Simulation summary

r2SCAN+D3(BJ) run on ZrSnS4 in C2/m, sheet, 2 layers finished: me* = 0.73 m_e